{"formula": "Si2Te3Se", "sg": "I-4", "xc": "r2SCAN meta-GGA", "volume [Å^3/atom]": 65.4}
{"formula": "GeTa4O12", "sg": "I-4", "case": "neutral missing oxygen atom, O-rich", "xc": "r2SCAN meta-GGA", "E_f [eV]": 3.84}
{"formula": "Al2CuAgTe4", "sg": "I-4", "xc": "r²SCAN+rVV10", "E_f [eV per atom]": -0.39}
{"formula": "AgIr2P2Cl", "sg": "P4/nmm", "xc": "r2SCAN meta-GGA", "magnetic moment [Bohr magnetons per atom]": 0.00}
{"formula": "HgPo", "sg": "F-43m", "xc": "r²SCAN+rVV10", "magnetic moment [Bohr magnetons per atom]": 0.00}
{"formula": "RbY18Au38", "sg": "P4/mmm", "xc": "r2SCAN meta-GGA", "magnetic moment [Bohr magnetons per atom]": 0.00}
{"formula": "In2Ir2Lu3Dy5", "sg": "F-43m", "xc": "r2SCAN meta-GGA", "E_f [eV per atom]": -0.68}
{"formula": "LiMg7GeV15O32", "sg": "Cm", "xc": "r²SCAN+U", "volume [Å^3/atom]": 10.6}
{"formula": "AlNi12Ti3", "sg": "Im-3m", "xc": "r2SCAN meta-GGA", "average energy of a set of vacancies [eV]": 1.96}
{"formula": "Mg4HfSn4GeF30", "sg": "P-1", "xc": "r2SCAN meta-GGA", "magnetic moment [Bohr magnetons per atom]": 0.00}
{"formula": "TiSi2O6", "sg": "C2", "xc": "r²SCAN+U", "computed minimum vertical gap between the valence and conduction bands [eV]": 4.91}
{"formula": "ZnZr5ScSb", "sg": "Pmm2", "xc": "r²SCAN+rVV10", "density ρ [g/cm^3]": 6.69, "energy relative to competing phases [meV per atom]": 122, "atomisation energy per atom [eV per atom]": 5.12, "total density of states (TDOS) at E_F [per eV per atom]": 0.95}
{"formula": "Cu5Pt27", "sg": "Cmmm", "xc": "r2SCAN meta-GGA", "computed energy band gap [eV]": 0.00}
{"formula": "Sn3Zn2CdN6", "sg": "Pna21", "xc": "r²SCAN+rVV10", "E_f [eV per atom]": -0.07}
{"formula": "HfBeCu2Te4", "sg": "I-4", "case": "no spin", "xc": "HSE06 hybrid DFT", "computed minimum vertical gap between the valence and conduction bands [eV]": 2.09, "density ρ [g/cm^3]": 6.27}
{"formula": "AgSrBa2AsTe2", "sg": "P63/mmc", "xc": "r²SCAN+rVV10", "E_f [eV per atom]": -1.58}